compound	case	functional	remark	bottleneck energy of the easiest permeation path through the glass, relative to the permeant in vacuum [eV]	energy barrier for diffusion along the easiest path through the glass (highest point minus lowest-energy site) [eV]
SiO₂ (amorphous, densified)	one Ne atom, bottleneck geometry for a single cell: centre to nearest atom of the empty glass 2 Å, ring composition 8 Si and 8 O, shortest guest–glass separation Ne···O 2.31 Å	PBE0-D3(BJ) on r²SCAN+rVV10 geometries	not checked against measurements; the glass is a bond-switching model	0.62	0.72
amorphous porous organosilicate (SiCOH) with a 2:3 molar ratio of methyl groups to silicon (Si₂₇C₁₈O₄₅H₅₄ structural model)	one HCl molecule, at the limiting aperture of a single model cell, centered 3.03 Å from the closest atom of the undeformed glass, with a nearest contact of 2.36 Å from diffusant H to network H	r²SCAN on r²SCAN+rVV10 geometries	not checked against measurements; the glass is a bond-switching model; the gas only turns or shifts at the saddle; the top is approximate, as no saddle converged	-0.09	0.17